First-principles data

trigonal InAgOS [P3m1], at 2 GPa by PBE → mean atomic volume 19.6 Å³ per atom